Simulation summary

1. TaCuSi [Pnma]: DFT-r2SCAN (remark: metallic, and in good metals electrons carry most of the heat) bulk over shear modulus 1.92, longitudinal sound speed 5.66 km/s, transverse sound speed 3.14 km/s, mean sound speed 3.49 km/s, Debye temperature 434 K, minimum lattice thermal conductivity 1.2 W/(m K)